{"formula": "MoNi5", "sg": "P-62m", "case": "at 5 GPa", "xc": "PBEsol", "DOS near EF (about ±0.2 eV) [states/eV per atom]": 1.119}
{"formula": "Ca4SbSe2Cl", "sg": "I4/mmm", "case": "on the lattice of Ca4AsSe2Cl", "xc": "BLYP", "computed Eg [eV]": 1.3}